C1 Ge3 Si4 (P-43m), Ge_C (q = 0), supercell size: 64 atoms; PBEsol; mean density of states in a window of roughly ±0.4 eV centred on E_F 0.097 states/eV per atom
GeSi9 (Cm), neutral Ge-on-Si antisite (site 2 of 9), 30-atom cell, Si-rich; PET-OMAD-S (machine-learned potential); E_form -0.01 eV
Mo1 N2 Ta1 (P-3m1), (10-10) slab, 7.5 Å slab; PBE; avg. NN distance r_NN 2.136 Å; slab thickness d between the centres of the outermost atoms 6.283 Å; smallest interatomic separation 2.097 Å
WMoTe4 (P-6m2), neutral Te vacancy (next to 3 Mo), 24-atom cell, from the pure elements; SevenNet-l3i5 (machine-learned potential) (remark: doubtful: it includes the strain energy of another functional's geometry); E_form 1.95 eV
C2 Ge1 Si1 (R3m), In_Si, 1-in-7 replacement; PBE; substitution energy 1.98 eV
clausthalite (PbSe), Ga_Pb, 1-in-16 replacement; LDA (remark: doubtful); net spin magnetisation per cell 0.265 μ_B; highest spin moment of any atom 0.058 μ_B
orthorhombic LiGaS2, (010) slab, 15.8 Å slab; PBEsol; avg. NN distance r_NN 2.296 Å; slab thickness d between the centres of the outermost atoms 14.39 Å; smallest interatomic separation 2.152 Å
Al3 C3 In1 (P-6m2); PBE; mean density of states in a window of roughly ±0.4 eV centred on E_F 0.250 states/eV per atom
Ge3 Si1 (Cm); PET-OMAD-S (machine-learned potential); volume per atom 22.0 Å^3/atom
WMoSi4 (Cmmm); PBE; mean density of states in a window of roughly ±0.4 eV centred on E_F 0.132 states/eV per atom
Ge1 In1 O7 Sc1 Si1 (P1); MACE-MPA-0 (machine-learned potential); shear sound speed (polycrystalline) 3.507 km s⁻¹; elastic Debye temperature θ_D 501.9 K
S1 Se1 Sn2, atomically thin sheet; HSE06; E_vac − E_VBM 4.58 eV
Ag1 Al1 Li2 (F-43m); MACE-MPA-0 (machine-learned potential); formation energy from the elements -0.25 eV atom⁻¹
Co1 Ni6 (C2/m); PET-OMat-S (machine-learned potential); lowest zone-centre optic mode frequency (negative when imaginary) 134.4 cm-1
Mo1 Nb1 S2 Se2 (P3m1), V_Se (q = 0) (site 1 of 4), 36-atom cell, chemical potentials of the pure elements; r2SCAN+D3(BJ); E_form 3.23 eV
Hf1 S2 Se2 Zr1 (P-3m1); LDA; calculated occupied-unoccupied gap 0.000 eV